Hf2V3Si (space group P63/mmc) was studied in DFT (r2SCAN), where its maximum on-site magnetic moment equals 1.26 Bohr magnetons, its saturation magnetization equals 0.13 T, its abs((N_↑ − N_↓)/(N_↑ + N_↓)) at E_F equals 19 % and its FM stabilisation energy against the most favourable competing order equals -31 meV per magnetic atom.
Cs7Cu3As2 (space group P-3m1, no. 164) was studied in DFT (r2SCAN) (remark: the magnetic order is undecided), where its maximum on-site magnetic moment equals 0.04 Bohr magnetons, its saturation magnetization equals 0.02 T and its abs((N_↑ − N_↓)/(N_↑ + N_↓)) at E_F equals 5 %.